Computed values

## GeHfNi [F-43m, #216], +1% biaxial strain parallel to (001)
HSE results
calculated band gap: 0.6 eV